r2SCAN gives Mo diffusion along the [1-210] symmetric tilt boundary with a (10-13) boundary plane in hcp Ru (remark: this method missed its lab check) a relative energy of substitutional Mo, referenced to the most stable Mo state there of 0.00 eV and an energy of the Mo_Ru–v_Ru pair above the most favourable Mo configuration there of 2.00 eV.